Within r2SCAN+rVV10 with HSE06 band edges, a tellurium antisite on the gallium site (Te_{Ga}) in Ga2TeS2 [I41md, #109] (remark: further charges may be stable) is found to have a number of unpaired electrons (q = +1) of 0.00, a number of unpaired electrons (q = 0) of 1, a number of unpaired electrons (q = -1) of 0.00 and a number of unpaired electrons (q = -3) of 0.00.
Within r2SCAN+rVV10 with HSE06 band edges, an yttrium-on-cadmium substitution (Y_{Cd}) in CsNiCl3-type cesium cadmium bromide is found to have a number of unpaired electrons (q = +1) of 0.00, a number of unpaired electrons (q = 0) of 1 and a number of unpaired electrons (q = -1) of 0.00.
Within r2SCAN+rVV10 with HSE06 band edges, a vacant tellurium site (Va_{Te}) in lanthanum magnesium zinc telluride (La2MgZnTe5) [Cmc21, #36] (site 4a at 0 0.29 0.02) (remark: further charges may be stable) is found to have a number of unpaired electrons (q = +2) of 0.00, a number of unpaired electrons (q = +1) of 1 and a number of unpaired electrons (q = 0) of 0.00.
Within r2SCAN+rVV10 with HSE06 band edges, a selenium antisite on the arsenic site (Se_{As}) in In3AsSe6 [P-1, #2] is found to have a number of unpaired electrons (q = +1) of 0.00, a number of unpaired electrons (q = 0) of 1 and a number of unpaired electrons (q = -1) of 0.00.
An oxygen self-interstitial (O_{i}) in delafossite AgScO2 [R-3m, #166] was studied in r2SCAN with HSE06 band edges (remark: further charges may be stable), where its number of unpaired electrons (q = +1) equals 1, its number of unpaired electrons (q = 0) equals 2, its number of unpaired electrons (q = -1) equals 1 and its number of unpaired electrons (q = -2) equals 0.00.
Mn on Mg's site in CaMgGe2O6 [C2/c] was studied in r2SCAN with HSE06 band edges, where its number of unpaired electrons (q = +2) equals 3, its number of unpaired electrons (q = +1) equals 4 and its number of unpaired electrons (q = 0) equals 5.
Te vacancy in Bi3(TeO6)(BO3) [P63] was studied in r2SCAN with HSE06 band edges, where its number of unpaired electrons (q = +4) equals 0.00, its number of unpaired electrons (q = +3) equals 1, its number of unpaired electrons (q = 0) equals 0.00, its number of unpaired electrons (q = -1) equals 1, its number of unpaired electrons (q = -2) equals 0.00 and its number of unpaired electrons (q = -4) equals 0.00.
Within r2SCAN with HSE06 band edges, a vacant barium site (Va_{Ba}) in barium yttrium oxide (Ba3Y2O6) [I4/mmm, #139] (site 4e at 0 0 0.18) is found to have a number of unpaired electrons (q = -1) of 1 and a number of unpaired electrons (q = -2) of 0.00.